DFT results

We ran DFT (r2SCAN) on a (001)-oriented surface of Na4(CN)2(CN2) (I-42d) and found that its ionization potential is 5.13 eV.

When the hexagonal zinc telluride (11-20) surface (P63mc) is calculated with DFT (r2SCAN), the ionization potential is 5.44 eV. Experiment gives ZnTe (F-43m) an ionisation energy of 5.79 eV.